Calculated properties

BaLaAuSe3 in No. 11 by r²SCAN+rVV10 → electron mass (along b) 0.37 m_e, electron mass (at 4° from a) 0.40 m_e, electron mass (at 4° from the normal to the ab plane) 1.3 m_e